Calculated properties

With B2GP-PLYP-D3(BJ)//ωB97X-D3(BJ), we obtain for dissociative ionization of gaseous MgCl(SH) by electron impact to give MgCl + SH⁺ + 2 e⁻ (remark: not checked against measurements) a thermodynamic energy threshold E_thr at 0 K of 13.74 eV. Calculations on the gas-phase dissociative ionization e⁻ + YCl3(CO) → YCl3 + CO⁺ + 2 e⁻ with PBE0-D3(BJ)//ωB97X-D3(BJ) (remark: not checked against measurements) yield a thermodynamic energy threshold E_thr at 0 K of 14.60 eV. Calculations on the gas-phase dissociative ionization e⁻ + C2F5CH=CH2 → CH2CHCF2 + CF3⁺ + 2 e⁻ (parent molecule: 3,3,4,4,4-pentafluoro-1-butene) with ωB97M-V//ωB97X-D3(BJ) yield a thermodynamic energy threshold E_thr at 0 K of 12.52 eV. Calculations on the gas-phase dissociative electron attachment e⁻ + InMe3(NMe3) → InMe2(NMe3)⁻ + CH3 with ωB97M-V//ωB97X-D3(BJ) (remark: not checked against measurements) yield a thermodynamic energy threshold E_thr at 0 K of 2.07 eV. Calculations on the polar dissociation of an isolated CHFClBr molecule to CHFCl⁺ and Br⁻ by electron impact with B2GP-PLYP-D3(BJ)//ωB97X-D3(BJ) (remark: not checked against measurements) yield a thermodynamic energy threshold E_thr at 0 K of 7.83 eV. Calculations on the gas-phase ion-pair formation e⁻ + GeEtCl2 → GeEtCl⁺ + Cl⁻ + e⁻ with ωB97M-V//ωB97X-D3(BJ) (remark: not checked against measurements) yield a thermodynamic energy threshold E_thr at 0 K of 7.52 eV. Calculations on the gas-phase ion-pair formation e⁻ + MoCl4I → MoCl4⁺ + I⁻ + e⁻ with B2GP-PLYP-D3(BJ)//ωB97X-D3(BJ) (remark: not checked against measurements) yield a thermodynamic energy threshold E_thr at 0 K of 6.68 eV. Calculations on electron-impact ion-pair formation of Os⁺ and S⁻ from gas-phase OsS with ωB97M-V//ωB97X-D3(BJ) (remark: not checked against measurements; includes a large, rough spin-orbit shift) yield a thermodynamic energy threshold E_thr at 0 K of 10.28 eV. Calculations on the gas-phase dissociative ionization e⁻ + Ti(vinyl)Cl3 → TiCl3 + C2H3⁺ + 2 e⁻ with B2GP-PLYP-D3(BJ)//ωB97X-D3(BJ) (remark: not checked against measurements) yield a thermodynamic energy threshold E_thr at 0 K of 11.31 eV. Calculations on the gas-phase dissociative electron attachment e⁻ + In(C5Me5)Me → InMe + C5Me5⁻ with r2SCAN-D4//ωB97X-D3(BJ) (remark: not checked against measurements) yield a thermodynamic energy threshold E_thr at 0 K of -0.16 eV. With B2GP-PLYP-D3(BJ)//ωB97X-D3(BJ), we obtain for the gas-phase dissociative ionization e⁻ + ZnEtPh → ZnPh + C2H5⁺ + 2 e⁻ (remark: not checked against measurements) a thermodynamic energy threshold E_thr at 0 K of 10.90 eV. With r2SCAN-D4//ωB97X-D3(BJ), we obtain for the gas-phase dissociative electron attachment e⁻ + CoCl2(tmeda) → CoCl2⁻ + tmeda (tmeda: tetramethylethylenediamine) (remark: not checked against measurements) a thermodynamic energy threshold E_thr at 0 K of -0.29 eV. With PBE0-D3(BJ)//ωB97X-D3(BJ), we obtain for the gas-phase dissociative ionization e⁻ + SiH3(nBu) → SiH3 + nBu⁺ (rearranged) + 2 e⁻ (remark: not checked against measurements) a thermodynamic energy threshold E_thr at 0 K of 10.50 eV. Calculations on the gas-phase DEA channel MoOCl(OH) + e⁻ → MoOCl + OH⁻ with B2GP-PLYP-D3(BJ)//ωB97X-D3(BJ) (remark: not checked against measurements) yield a thermodynamic energy threshold E_thr at 0 K of 2.86 eV. With CCSD(T)//ωB97X-D3(BJ), we obtain for dissociative electron attachment to gas-phase TaO2F yielding TaOF⁻ + O (remark: not checked against measurements) a thermodynamic energy threshold E_thr at 0 K of 5.07 eV. With ωB97M-V//ωB97X-D3(BJ), we obtain for the polar dissociation of an isolated SiH3(NSi2H6) molecule to SiH2(NSi2H6)⁺ and H⁻ by electron impact (remark: not checked against measurements) a thermodynamic energy threshold E_thr at 0 K of 9.64 eV.